Computed values

Crystal, Symmetry, Case, Functional, Remark, Result
MgB4, Pnma, "B vacancy, site 8d at 0.13 0.06 0.44", r²SCAN with HSE06 band edges, further charges may be stable, unpaired electrons (charge -1) 0.00; unpaired electrons (charge -2) 1
Ag₂Al₂Se₃S, "C2, no. 5", cerium on the silver site, r²SCAN with HSE06 band edges, -, unpaired electrons (charge +2) 1; unpaired electrons (charge +1) 2; unpaired electrons (charge 0) 1
HfS3, P21/m, -, r²SCAN+rVV10, -, formation energy -1.4 eV/atom
rock-salt YTe, Fm-3m, "(110) surface, ending in YTe over YTe", r²SCAN+rVV10, -, surface energy 0.9 J/m2
Mg2SnGeN4, Pmn21, Ge vacancy, r²SCAN with HSE06 band edges, -, emission width at 300 K (hole capture at charge +1) 0.48 eV
BiGaAl2S6, C2/c, -, r²SCAN+rVV10, -, calculated layer band gap 2.86 eV; calculated layer least direct gap 2.94 eV; calculated layer band gap with spin-orbit coupling 2.21 eV
MgCu₂SiTe₄, "I-42m, no. 121", V_Cu, DD-RSH-CAM, -, transition level above valence band (0/-1) 0.07 eV; transition level below conduction band (0/-1) 1.75 eV
AgC2N3, P3121, "(11-20) surface, ending in N over 2 C, 2 N, N, 2 Ag (out of Ag3C2N4) and 2 C, from the bulk band edges", hybrid DFT (HSE06), -, ionization energy 7.4 eV